Calculated properties

LiLuMg18Se16S4 [P4/mmm]
functional: r2SCAN+rVV10
density: 4.22 g/cc
energy above the convex hull of competing phases: 12 meV atom⁻¹
cohesive energy E_c: 3.90 eV per atom

lutetium magnesium oxide Lu2MgO4 [Fd-3m, #227], (210) face
functional: r2SCAN
surface energy γ: 1.46 J/m²

LiInSb4 [Pnma], temperature: 600, bands: hse06, carriers: electrons, doping: 19
functional: r2SCAN's bands fitted to HSE06's (with spin-orbit coupling)
E_g used (HSE06+SOC): 0.60 eV

CdCs2GeTe4 [Fddd, #70], (021) face
functional: r2SCAN+rVV10
surface energy γ: 0.24 J/m²

intermetallic NiBe3 [Fm-3m, #225]
functional: r2SCAN
density: 4.26 g/cc
energy above the convex hull of competing phases: 36 meV atom⁻¹
cohesive energy E_c: 4.27 eV per atom
electronic DOS g(E_F): 0.29 per eV per atom

hafnium tin oxide HfSnO4 [P2_1/c, #14]
functional: r2SCAN
density: 8.29 g/cc
energy above the convex hull of competing phases: 29 meV atom⁻¹
cohesive energy E_c: 6.30 eV per atom

thallium cobalt manganese oxide Tl2CoMnO6 [R3, #146]
functional: r2SCAN+U
largest site-resolved magnetic moment: 2.79 μB
magnetization: 0.62 T
E(lowest non-FM order) − E(FM): 15 meV per magnetic atom

cesium auride (CsAu) [Fm-3m, #225]
functional: HSE06 with spin-orbit coupling where it matters, at 300 K
HSE06 density-of-states hole mass m_dh: 1.49 mₑ

Li3GeSb3Te7 [P3m1]
functional: HSE06
calculated band-gap energy: 0.51 eV

Cu3In6SiTe13Tl [P1, #1]
functional: r2SCAN+rVV10
energy above the convex hull of competing phases: 41 meV atom⁻¹
cohesive energy E_c: 3.14 eV per atom

Ba2YVO6 [Fm-3m]
functional: r2SCAN
magnetization M: 0.00 μB per atom

cadmium indium titanium oxide CdIn2TiO6 [R3, #146], (01-15) face
functional: r2SCAN
surface energy γ: 1.27 J/m²

B2C8Sr [Pnna, #52], temperature: 300
functional: Boltzmann equation in PET-MAD, on a structure that the potential relaxed and DFT didn't
Tr(κ_L)/3 at 300 K (BTE, ML interatomic potential): 48.79 W/(m·K)
mean lattice contribution to the thermal conductivity at 300 K with all elements monoisotopic (Boltzmann equation, machine-learnt potential): 56.10 W/(m·K)
average fractional linewidth Γ/ω at T = 300 K from the phonon BTE with an ML potential: 0.80 %
κ_C/(κ_P + κ_C) at 300 K (phonon BTE, ML potential): 2.10 %
relative weight of the four-phonon channel in the scattering of phonons that carry heat, from MLIP-based Boltzmann transport at 300 K: 3.7 %
Λ_50 at 300 K (phonon BTE, MLIP): 45.8 nm

platinum aluminum germanide Pt2Al3Ge [Pnma, #62]
functional: r2SCAN
heat of formation: -0.83 eV per atom

B24C4MgMn [Imm2, #44]
functional: r2SCAN
cell volume per atom: 7.2 Å³/atom

intermetallic Hf3CoRh2Bi3 [Pnma, #62], (101) face
functional: r2SCAN
surface energy γ: 0.77 J/m²

Ba4Bi2O12ScTa [P2/m, #10]
functional: r2SCAN
cell volume per atom: 15.3 Å³/atom

barium molybdenum nitride BaMo4N5 [P4/mmm, #123]
functional: r2SCAN
magnetization M: 0.00 μB per atom

sodium yttrium scandium sulfide Na2YScS4 [R-3m, #166]
functional: r2SCAN
G-modulus: 36 GPa
modulus of elasticity: 87 GPa

scandium oxide Sc4O3 [Pm-3m, #221]
functional: r2SCAN
cell volume per atom: 12.7 Å³/atom

cesium copper hafnium telluride CsCuHfTe3 [Cmcm, #63]
functional: r2SCAN+rVV10
density: 6.63 g/cc
energy above the convex hull of competing phases: -19 meV atom⁻¹
cohesive energy E_c: 4.10 eV per atom

Tl2PbTeCl2 [I4/mmm]
functional: HSE06
calculated E_g (direct): 1.52 eV

hafnium titanium beryllium antimonide Hf3Ti2BeSb3 [P6_3/mcm, #193], NM calculation
functional: r2SCAN+rVV10
cell volume per atom: 18.4 Å³/atom

SbScSe3 [Pnma, #62]
functional: HSE06
cell volume per atom: 27.2 Å³/atom

Al2C2GaN3Si2 [Imm2, #44]
functional: r2SCAN
cell volume per atom: 10.6 Å³/atom

omeiite (As2Os) [Pnnm, #58], temperature: 300, bands: hse06, carriers: electrons, doping: 19
functional: strained cells' stresses (r2SCAN)
longitudinal (P-wave) modulus fed into AMSET: 359 GPa

radium indium selenide RaIn4Se7 [C2/c, #15]
functional: r2SCAN
heat of formation: -0.95 eV per atom

iron vanadium oxide FeVO3 [R-3, #148]
functional: r2SCAN+U
bulk elastic modulus: 218 GPa

sodium tantalum sulfide Na2Ta3S6 [P-62m, #189]
functional: r2SCAN
density: 6.11 g/cc
energy above the convex hull of competing phases: 13 meV atom⁻¹
cohesive energy E_c: 5.35 eV per atom
electronic DOS g(E_F): 0.30 per eV per atom

FNSn2Sr6 [Fm-3m, #225]
functional: r2SCAN
bulk elastic modulus: 41 GPa

CuSi2O5 [Pnnm]
functional: r2SCAN
remark: the magnetic order is undecided
magnetization M: 0.12 μB per atom

intermetallic Pd3Zn4 [Immm, #71], spin-orbit: if heavy
functional: phonons alone in r2SCAN, at 300 K
r2SCAN electron-phonon resistivity at 300 K, SOC-corrected where applicable: 6.53 μΩ cm
conduction-electron mean free path at 300 K calculated with r2SCAN plus any correction for spin-orbit interaction: 18.8 nm